| compound | symmetry | theory | result |
|---|---|---|---|
| Ca<sub>2</sub>Cu<sub>2</sub>Ag | C2/c | r2SCAN | electron occupation of the 3d subshell per copper atom 9.9; normalized first moment of the occupied Cu 3d projected density of states about E<sub>F</sub> -2.94 eV; electron occupation of the 4d subshell per silver atom 9.9; normalized first moment of the occupied Ag 4d projected density of states about E<sub>F</sub> -5.10 eV |
| KCrSn<sub>2</sub>Br<sub>8</sub> | P-1 | r²SCAN+U+rVV10 | electron occupation of the 5p subshell per tin atom 1.5; electron occupation of the 4p subshell per bromine atom 5.4; VBM-referenced center of mass of the occupied Br 4p partial DOS -2.08 eV |
| Rb4PdAs2S8 | P-1 | r²SCAN+rVV10 | electron occupation of the 4p subshell per arsenic atom 2.7; electron occupation of the 3p subshell per sulfur atom 4.7; VBM-referenced center of mass of the occupied S 3p partial DOS -2.00 eV |
| ordered Mg<sub>0.2</sub>Cd<sub>0.8</sub>Se | I-4 | r²SCAN+rVV10 | electron occupation of the 4d subshell per cadmium atom 10; VBM-referenced center of mass of the occupied Cd 4d partial DOS -7.70 eV; electron occupation of the 4p subshell per selenium atom 5.2; VBM-referenced center of mass of the occupied Se 4p partial DOS -1.85 eV |
| Na<sub>2</sub>Cr<sub>3</sub>Te<sub>2</sub>Se<sub>4</sub> | C2/m | r2SCAN | electron occupation of the 3d subshell per chromium atom 4.8; normalized first moment of the occupied Cr 3d projected density of states about E<sub>F</sub> -1.95 eV; electron occupation of the 5s subshell per tellurium atom 1.8; normalized first moment of the occupied Te 5s projected density of states about E<sub>F</sub> -10.68 eV; electron occupation of the 5p subshell per tellurium atom 4.5; normalized first moment of the occupied Te 5p projected density of states about E<sub>F</sub> -2.10 eV |
| LaNi4Sn6 | Fmm2 | r2SCAN | electron occupation of the 5d subshell per lanthanum atom 2.4; normalized first moment of the occupied La 5d projected density of states about E<sub>F</sub> -2.87 eV; electron occupation of the 4f subshell per lanthanum atom 0.2; normalized first moment of the occupied La 4f projected density of states about E<sub>F</sub> -1.76 eV; electron occupation of the 3d subshell per nickel atom 9.0; normalized first moment of the occupied Ni 3d projected density of states about E<sub>F</sub> -2.19 eV |
| Ca<sub>6</sub>Ag<sub>5</sub>Zn | Cmmm | r2SCAN | electron occupation of the 4d subshell per silver atom 9.9; normalized first moment of the occupied Ag 4d projected density of states about E<sub>F</sub> -5.00 eV; electron occupation of the 3d subshell per zinc atom 10; normalized first moment of the occupied Zn 3d projected density of states about E<sub>F</sub> -7.25 eV |
| Rb<sub>2</sub>SrCeBr<sub>8</sub> | P2/m | r²SCAN+rVV10 | electron occupation of the 4p subshell per rubidium atom 6.0; VBM-referenced center of mass of the occupied Rb 4p partial DOS -9.24 eV; electron occupation of the 5d subshell per cerium atom 2.0; electron occupation of the 4f subshell per cerium atom 1.0; VBM-referenced center of mass of the occupied Ce 4f partial DOS -1.30 eV; electron occupation of the 4p subshell per bromine atom 5.5 |